tetragonal Ni₁₂P₅, r2SCAN structure by DFT-PBEsol → mean Fermi velocity 2.87 ×10⁵ m/s
decomposition of surface-bound AlH(CH₃)₂Cl to surface-bound AlH(CH₃)Cl and CH₃ on aluminum-terminated Al₃Ti(110) by harmonic transition-state theory on rev-vdW-DF2 (remark: this method missed its lab check on barriers; the saddle is mainly another motion than the bond's breaking) → log10 of the forward rate constant in s⁻¹ (200 °C) 9.7, log10 of the forward rate constant in s⁻¹ (300 °C) 10.2, log10 of the forward rate constant in s⁻¹ (400 °C) 10.5, log10 of the backward rate constant in s⁻¹ (300 °C, per site at unit coverages) 8.5
reaction Ni(acac)2(g) + Si2H6(g) → NiSi2(s) + 3 C2H2(g) + 4 CO(g) + 7 H2(g), acac: acetylacetonate by r2SCAN+rVV10//rev-vdW-DF2 (remark: this method missed its lab check, putting depositions too far uphill) → electronic reaction energy 13.04 eV, reaction free energy with each gas at 1 bar (200 °C) 3.58 eV, reaction free energy with each gas at 1 bar (300 °C) 1.92 eV, reaction free energy with each gas at 1 bar (400 °C) 0.25 eV
a shorted capacitor of polar (Pca21) Hf0.5Zr0.5O2 (001) between Ti-ended TiN(111) electrodes, 8 cation planes thick, ordered alloy, rock-salt TiN strained to fit the film, abrupt single-domain model, polarization counted from cubic fluorite, with 1/6 O added for each outermost cation at its top interface, polarized away from the top interface, at the interface that the polarization points away from by r2SCAN+rVV10 (remark: not checked against measurements; the film became distorted at an interface) → areal density of contacts from the film's Hf to the electrode's Ti 12.6 per nm², shortest length of contacts from the film's Hf to the electrode's Ti 2.94 Å, mean length of contacts from the film's Hf to the electrode's Ti 3.42 Å